Simulation summary

Crystal & Space group & Theory & Remark & Result \\
\hline
ZnIrScY & F-43m, #216 & PET-OMAD-S (machine-learned potential) & without LO-TO splitting & ω$_{max}$(Γ) 217 cm-1 \\
Cd$_3$SnTeSe$_3$ & Fmm2, #42 & PBEsol & - & cell volume per atom 24.4 Å³/atom \\